At the r2SCAN level, MgIn2Ga4 (Cmmm) shows a reflectance at 450 nm of 87 %, a reflectance at 550 nm of 86 %, a reflectance at 633 nm of 87 % and a reflectance at 650 nm of 87 %. According to r2SCAN, Mg₃In₃Sn (P6₃/m) has a reflectance at 450 nm of 90 %, a reflectance at 550 nm of 90 %, a reflectance at 633 nm of 90 % and a reflectance at 650 nm of 90 %. According to r2SCAN, Ta2Rh9Cu (P4/mmm) has a reflectance at 450 nm of 63 %, a reflectance at 550 nm of 61 %, a reflectance at 633 nm of 65 % and a reflectance at 650 nm of 65 %. At the r2SCAN level, LaSc₂Zr (Pmmm) shows a reflectance at 450 nm of 55 %, a reflectance at 550 nm of 56 %, a reflectance at 633 nm of 60 % and a reflectance at 650 nm of 60 %. At the r2SCAN level, TiPt2Cu (Pmmn) shows a reflectance at 450 nm of 53 %, a reflectance at 550 nm of 59 %, a reflectance at 633 nm of 56 % and a reflectance at 650 nm of 56 %. According to r2SCAN, Ba₆SrMg₅ (Immm) has a reflectance at 450 nm of 47 %, a reflectance at 550 nm of 49 %, a reflectance at 633 nm of 52 % and a reflectance at 650 nm of 53 %. According to r2SCAN, Ba2AgAl7 (P-4m2) has a reflectance at 450 nm of 60 %, a reflectance at 550 nm of 59 %, a reflectance at 633 nm of 59 % and a reflectance at 650 nm of 58 %. According to r2SCAN, Au₂ZnGa₂ (P3̄m1) has a reflectance at 450 nm of 68 %, a reflectance at 550 nm of 66 %, a reflectance at 633 nm of 63 % and a reflectance at 650 nm of 62 %. At the r2SCAN level, Ta2NbZn (P4/mmm) shows a reflectance at 450 nm of 52 %, a reflectance at 550 nm of 58 %, a reflectance at 633 nm of 60 % and a reflectance at 650 nm of 60 %. According to r2SCAN, LaY₂MgO (P4/mmm) has a reflectance at 450 nm of 57 %, a reflectance at 550 nm of 63 %, a reflectance at 633 nm of 54 % and a reflectance at 650 nm of 53 %. At the r2SCAN level, Sr₂Cu₁₂Zn₅ (R3̄m) shows a reflectance at 450 nm of 63 %, a reflectance at 550 nm of 72 %, a reflectance at 633 nm of 81 % and a reflectance at 650 nm of 82 %. According to r2SCAN, LaRe4GeSi (Amm2) has a reflectance at 450 nm of 49 %, a reflectance at 550 nm of 44 %, a reflectance at 633 nm of 43 % and a reflectance at 650 nm of 43 %. At the r2SCAN level, LaRhAu (P21/c) shows a reflectance at 450 nm of 48 %, a reflectance at 550 nm of 51 %, a reflectance at 633 nm of 52 % and a reflectance at 650 nm of 52 %. According to r2SCAN, UPb₃ (Pm3̄m) has a reflectance at 450 nm of 62 %, a reflectance at 550 nm of 68 %, a reflectance at 633 nm of 72 % and a reflectance at 650 nm of 71 %. At the r2SCAN level, NiAuAl₂ (P4/mmm) shows a reflectance at 450 nm of 65 %, a reflectance at 550 nm of 62 %, a reflectance at 633 nm of 63 % and a reflectance at 650 nm of 63 %. According to r2SCAN, AgIn₂Al (R3m) has a reflectance at 450 nm of 85 %, a reflectance at 550 nm of 84 %, a reflectance at 633 nm of 82 % and a reflectance at 650 nm of 82 %.